DFT results

formula	theory	remark	O vacancy filling energy standard deviation across sites (½Cl₂ as the source, initial charge 0, final charge +1, Fermi energy at the CBM) [eV]	O vacancy filling energy standard deviation across sites (½Cl₂ as the source, initial charge +2, final charge +1, Fermi energy at the CBM) [eV]
chlorine incorporated in place of oxygen in the amorphous In₂O₃ network	DD-PBE0	a learned potential made the glass; not checked against measurements; the sites that gave a value needn't be typical	0.32	0.26